Calculated properties

In the lab, SiO2 (quartz, P3121) shows a mean surface energy of 0.78 J/m² (powder). Calculations on the (0001) surface of alpha-quartz SiO2 [P3221] (7.4 Å film) with GGA-PBE yield a surface energy of 2.17 J/m2. With r2SCAN meta-GGA, we obtain for a (010)-oriented surface of Pb₄SnS₅ [Immm, no. 71] (11.6 Å thick) a surface energy of 0.13 J/m2. Calculations on a (010)-oriented surface of ordered Ga₀.₇₅Al₀.₂₅As [Cm, no. 8] (4.1 Å thick) with MACE-MPA-0 (machine-learned potential) yield a surface energy of 0.56 J/m2. With r2SCAN meta-GGA, we obtain for a (100)-oriented surface of LiC [Immm, no. 71] (9.1 Å thick) a surface energy of 0.58 J/m2. With GGA-PBEsol, we obtain for a (010)-oriented surface of Ti₃MoN₂ [Imm2, no. 44] (4.1 Å thick) a surface energy of 2.05 J/m2. With GGA-PBEsol, we obtain for a (100)-oriented surface of TaNi₃ [Pmmn, no. 59] (6.4 Å thick) (remark: doubtful: it includes the strain energy of another functional's geometry) a surface energy of 2.78 J/m2. Calculations on the (100) surface of rutile VO2 [P42/mnm] (6.9 Å film) with PBE+U (remark: doubtful: it includes the strain energy of another functional's geometry) yield a surface energy of 0.44 J/m2. Measurements on Si3N4 (phase not stated) find a mean surface energy of 1.8 J/m² (clean powder surface). Calculations on a (0001)-oriented surface of beta-trisilicon tetranitride (5.8 Å thick) with BLYP (remark: doubtful: it includes the strain energy of another functional's geometry) yield a surface energy of 2.50 J/m2. Calculations on the (001) surface of B20 PtAl [P213] (7.4 Å film) with GGA-PBE yield a surface energy of 1.36 J/m2. With r2SCAN+rVV10, we obtain for the (010) surface of WMoSi4 [Cmmm] (3.9 Å film) (remark: doubtful: it includes the strain energy of another functional's geometry) a surface energy of 2.78 J/m2. Calculations on a (110)-oriented surface of ordered Ta₀.₂₅Nb₀.₇₅ [Fm3̄m, no. 225] (9.3 Å thick) with GGA-PBE (remark: doubtful: it includes the strain energy of another functional's geometry) yield a surface energy of 2.13 J/m2. Calculations on the (001) surface of NaSbO2 [C2/c] (10.9 Å film) with DFT-LDA (remark: doubtful: it includes the strain energy of another functional's geometry) yield a surface energy of 0.56 J/m2.